| compound | space group | method | result |
|---|---|---|---|
| BeNi2NaAs | P4/nmm | HSE | calculated bandgap 0.00 eV |
| P2H6SSe | R3m | r2SCAN+D4 | cell volume per atom 13.8 Å³ per atom |